{"formula": "adsorbed WF6 on a bare β-Si3N4 (10-10) surface", "case": "molecular adsorption, coverage 0.76 nm⁻²", "xc": "RPBE-D3//r2SCAN+rVV10", "remark": "not checked against measurements; the gap nearly closes, so it's sensitive to the cell and method; at best metastable, as a reacted form is lower in r2SCAN+rVV10; a bond of the surface opens", "adsorption energy E_ads (negative = exothermic) [eV]": -2.61}
{"formula": "HCOOH* → HCOO* + H* on Rh(111) already carrying 3.0 × 10¹⁴ CH2CHCH2/cm²", "case": "A = 1.01 nm²", "xc": "harmonic transition-state theory on RPBE//rev-vdW-DF2", "remark": "any barrier to entering the layer is left out", "log10 of the reactive sticking coefficient at 300 °C, neglecting site blocking by the layer": -7.9}
{"formula": "fluorine-on-oxygen substitutional defect in amorphous indium-gallium-zinc oxide (In:Ga:Zn molar ratio of 5:1:3)", "case": "O site originally coordinated by Zn (2.10 Å) and three In (2.10, 2.12 and 2.33 Å)", "xc": "HSE06 (relaxed in HSE06)", "remark": "a learned potential made the glass; not checked against measurements; one site in one model", "Fermi level, counted upwards from the conduction band minimum, at which the ion takes two electrons and parts into a neutral O vacancy and a distant ion (charge +1) [eV]": 0.71}
{"formula": "individual Cs atom on a free-standing 1H-WS2 membrane with a hole of one W atom and the six S atoms bonded to it", "xc": "rev-vdW-DF2 on r2SCAN+rVV10 geometries", "remark": "not checked against measurements; the empty opening is metastable; leaving the opening costs more", "barrier to cross the sheet from its landing position [eV]": 1.67}
{"formula": "HfO2 in the orthorhombic Pbcn structure with 3.12% Si and 3.12% Sn substitution on the cation sublattice", "case": "0 GPa, Hf30SiSnO64 quasirandom supercell, single configuration", "xc": "r2SCAN+rVV10", "remark": "not checked against measurements", "smallest pseudocubic lattice constant [Å]": 4.880, "median of the three pseudocubic lattice parameters [Å]": 5.174, "maximum pseudocubic lattice parameter [Å]": 5.679}
{"formula": "rearranged form of fluorinated α-Al2O3(1-102), with terminal F and bridging F, after replacing 4.9 O per nm² by 2 F each", "case": "cell area 1.22 nm²", "xc": "RPBE//r2SCAN+rVV10", "remark": "a rebuilt layer, which a real surface needn't reach", "change in vacuum level on surface modification, aligned to the potential in the slab interior [eV]": 0.93}
{"formula": "2×1-reconstructed (100) face of silicon with each row consisting of identically oriented NH2–Si–Si–H dimers", "case": "band of the symmetric N-H stretch of NH2 bonded to Hf and Si (one mode per cell) at the reacting site after the step N-H* + Hf(NEtMe)4 → N-Hf(NEtMe)3* + HNEtMe, simulation cell of 1.2 nm²", "xc": "r2SCAN+rVV10", "remark": "the product may have lower forms", "vibrational frequency in the harmonic approximation [cm^-1]": 3391, "ν_anh (Morse estimate) [cm^-1]": 3230, "ω_harm (D in place of H) [cm^-1]": 2453}
{"formula": "an intermediate of the gas-phase ligand exchange AlH(CH3CH(CH3)O)(CH3) + BH3 → AlH2(CH3CH(CH3)O) + BH2CH3", "case": "singlet, with both the old and the new bonds", "xc": "ωB97M-V//ωB97X-D3(BJ)", "remark": "not checked against measurements", "enthalpy relative to the separated reactants at 298 K [kJ mol⁻¹]": -118.9}
{"formula": "a bilayer of H-WSTe (Te-W-S from the bottom) on H-WSTe (S-W-Te from the bottom) in AbA BcB stacking", "case": "sites lettered from the bottom, anions in capitals", "xc": "rev-vdW-DF2 in Quantum ESPRESSO on VASP's geometries", "remark": "not checked against measurements; a Janus layer's step is sensitive to this code's pseudopotentials", "out-of-plane potential difference (top minus bottom, in vacuum) [mV]": -17.1}
{"formula": "antipolar o-phase of Hf0.5Zr0.5O2 with space group P 2_1/b 2_1/c 2_1/a (Pbca)", "case": "coherent with the (101) plane of the polar phase at -1% biaxial strain, in its own most stable orientation, one SQS supercell (Hf16Zr16O64)", "xc": "DFT-r2SCAN", "remark": "not checked against measurements", "total energy relative to the ferroelectric orthorhombic (Pca2_1) film [meV per formula unit]": -17.4}
{"formula": "GaP", "sg": "F-43m", "case": "recoiling Ga atom, bonded to 4 P, 144-atom cell at 0 K, kicked along [0.34 0.92 -1], 49° from pointing at a bonded neighbour, on a line that passes 1.0 Å from the Ga atom 3.7 Å ahead, one trajectory after a recoil of 11.9 eV", "xc": "r2SCAN molecular dynamics", "kinetic energy of the primary knock-on atom at 6.95 fs [eV]": 11.21, "kinetic energy of the primary knock-on atom at 8.97 fs [eV]": 10.83, "kinetic energy of the primary knock-on atom at 13.13 fs [eV]": 9.93, "kinetic energy of the primary knock-on atom at 17.47 fs [eV]": 9.02, "kinetic energy of the primary knock-on atom at 26.79 fs [eV]": 7.54, "kinetic energy of the primary knock-on atom at 39.83 fs [eV]": 5.44}
{"formula": "monoclinic Al8Mo3", "sg": "C2/m", "case": "C_i–V_Al, Al(4i) vacancy, first neighbor Al at 2.68 Å, β = 101°", "xc": "RPBE + defect scattering theory", "remark": "not checked against measurements; only the initial slope, as a whole at.% may add far less; may not be converged with the cell's size; it's magnetic in only some functionals", "orientationally averaged specific residual resistivity (dilute limit) [μΩ cm per at.%]": 4940}